ScMgNiCu (F-43m); r2SCAN meta-GGA; mean Bader charge (Sc): 1.50 e; mean Bader charge (Mg): 1.54 e; mean Bader charge (Ni): -1.62 e; mean Bader charge (Cu): -1.42 e